Calculated properties

With rev-vdW-DF2, we obtain for the Si$_{\mathrm{As}}$ defect in SrCu$_4$As$_2$ [R$\bar{3}$m] (doped with 12.5% silicon) a mean density of states in a window of roughly ±0.4 eV centred on E$_F$ of 0.254 states/eV per atom.